Calculated properties

At the DFT (r2SCAN) level, YCo2Si2 [I4/mmm] shows a mean Bader basin volume V<sub>Bader</sub> of Y of 14.0 Å³, a mean Bader basin volume V<sub>Bader</sub> of Co of 13.8 Å³ and a mean Bader basin volume V<sub>Bader</sub> of Si of 15.2 Å³.